Within r2SCAN+rVV10, Tl2TeBr2Cl4 (#87) is found to have an enthalpy of formation of -0.92 eV per atom.

Ho2NiPt7 (#123) was studied in DFT-r2SCAN (remark: 4f moments left out; the magnetic order is undecided), where its magnetic moment per atom equals 0.00 μB/atom.

Measurements on MgTl (Pm-3m) find a formation enthalpy of -12 kcal/mol, or -0.26 eV/atom (298 K). Within DFT-r2SCAN, B2 MgTl (#221) is found to have an enthalpy of formation of -0.03 eV per atom.

Within DFT-r2SCAN, Zr2SbP (#194) is found to have a shear modulus of elasticity of 73 GPa and an E of 182 GPa.

When P4S4 (phase not stated) is measured, the formation enthalpy is -170.5 kJ/mol (298 K). alpha-P4S4 was studied in r2SCAN+D4, where its enthalpy of formation equals -0.16 eV per atom.

Within DFT-r2SCAN, Y2SnI2 (#164) (without spin polarization) is found to have an enthalpy of formation of -1.32 eV per atom.

K2AgCuO4 (Amm2) was studied in r2SCAN+rVV10, where its atomic volume equals 17.4 Å³ per atom.

Gd2Nb3N5 (#194) was studied in DFT-r2SCAN, where its mass per unit volume equals 9.16 g cm⁻³, its E_hull (compound itself excluded from the hull) equals 45 meV/atom, its atomisation energy per atom equals 6.60 eV per atom and its electronic DOS g(E_F) equals 0.02 per eV per atom.

LiAg3Bi2O6 (#5) was studied in DFT-r2SCAN, where its r2SCAN high-frequency relative permittivity equals 6.42.

Within DFT-r2SCAN, Ni2VO4 (#227) is found to have a mass per unit volume of 5.51 g cm⁻³, an atomisation energy per atom of 5.42 eV per atom and an electronic DOS g(E_F) of 0.48 per eV per atom.

In the lab, Sr2CuO3 (phase not stated) shows an ordered moment of 0.06 μB (for Cu, approximate value). Sr2CuO3 (Pmmm) was studied in DFT-r2SCAN, where its largest atomic magnetic moment equals 0.47 μB, its μ_0M equals 0.00 T and its E(lowest non-FM order) − E(FM) equals -79 meV per magnetic atom.

Within r2SCAN+U, La2MgNiO6 (#148) is found to have an atomic volume of 11.4 Å³ per atom.